## Y3IrSn [Cmcm]
DFT (r2SCAN) results
field gradient Vzz (Ir): 12.1 ×10²¹ V/m²
field gradient's asymmetry (Ir): 0.55
quadrupole coupling size (Ir): 240 MHz
highest NQR line (Ir): 126 MHz

## Y3IrAu2In3 [P-62m]
DFT (r2SCAN) results
field gradient Vzz (Au): 27.1 ×10²¹ V/m²
field gradient's asymmetry (Au): 0.00
quadrupole coupling size (Au): 358 MHz
highest NQR line (Au): 179 MHz

## LiTl<sub>3</sub>Np<sub>2</sub>S<sub>6</sub> [C2/m]
r2SCAN+rVV10 results
field gradient Vzz (Li): -0.029 ×10²¹ V/m²
field gradient's asymmetry (Li): 0.68
quadrupole coupling size (Li): 0.028 MHz
highest NQR line (Li): 0.015 MHz

## PtCd<sub>2</sub>Ga [P6<sub>3</sub>/mmc]
DFT (r2SCAN) results
field gradient Vzz (Pt): -3.25 ×10²¹ V/m²
field gradient's asymmetry (Pt): 0.00

## BaAu<sub>2</sub>Zn<sub>3</sub> [P6/mmm]
DFT (r2SCAN) results
field gradient Vzz (Au): -11.7 ×10²¹ V/m²
field gradient's asymmetry (Au): 0.00

## LiAuI<sub>6</sub> [P-1]
r2SCAN+rVV10 results
field gradient Vzz (Li): 0.071 ×10²¹ V/m²
quadrupole coupling size (Li): 0.069 MHz
highest NQR line (Li): 0.037 MHz
field gradient Vzz (Au): 7.55 ×10²¹ V/m²
field gradient's asymmetry (Au): 0.56

## PtAu<sub>3</sub>Ga<sub>2</sub> [Cmc2<sub>1</sub>]
DFT (r2SCAN) results
field gradient Vzz (Pt): 9.31 ×10²¹ V/m²
field gradient's asymmetry (Pt): 0.72

## NiIrGe<sub>2</sub> [P2<sub>1</sub>/m]
DFT (r2SCAN) results
field gradient Vzz (Ir): 16.4 ×10²¹ V/m²
field gradient's asymmetry (Ir): 0.26

## Tl3Hg2USe6 [C2/m]
r2SCAN+rVV10 results
field gradient Vzz (Hg): -45.0 ×10²¹ V/m²
field gradient's asymmetry (Hg): 0.00
quadrupole coupling size (Hg): 422 MHz
highest NQR line (Hg): 211 MHz

## IrPdAs [P4/nmm]
DFT (r2SCAN) results
field gradient Vzz (Ir): 6.99 ×10²¹ V/m²
field gradient's asymmetry (Ir): 0.00
quadrupole coupling size (Ir): 138 MHz
highest NQR line (Ir): 68.9 MHz

## Ba8Pt3Cu [R-3m]
r2SCAN+rVV10 results
field gradient Vzz (Pt): -4.62 ×10²¹ V/m²
field gradient's asymmetry (Pt): 0.56

## Pt<sub>2</sub>InSn<sub>2</sub> [P6<sub>3</sub>/mmc]
DFT (r2SCAN) results
field gradient Vzz (Pt): -18.6 ×10²¹ V/m²
field gradient's asymmetry (Pt): 0.00

## MgTiAuIn [P4mm]
DFT (r2SCAN) results
field gradient Vzz (Au): 6.96 ×10²¹ V/m²
field gradient's asymmetry (Au): 0.02
quadrupole coupling size (Au): 92.1 MHz
highest NQR line (Au): 46.0 MHz

## Ca2PtSn3 [Fmmm]
DFT (r2SCAN) results
field gradient Vzz (Pt): 22.0 ×10²¹ V/m²
field gradient's asymmetry (Pt): 0.05

## Ba12MgAu5 [Immm]
DFT (r2SCAN) results
field gradient Vzz (Mg): -0.25 ×10²¹ V/m²
field gradient's asymmetry (Mg): 0.76
quadrupole coupling size (Mg): 1.21 MHz
highest NQR line (Mg): 0.333 MHz

## Pb<sub>5</sub>AuCl<sub>12</sub> [C2/m]
r2SCAN+rVV10 results
field gradient Vzz (Au): 4.49 ×10²¹ V/m²
field gradient's asymmetry (Au): 0.39
quadrupole coupling size (Au): 59.4 MHz
highest NQR line (Au): 30.4 MHz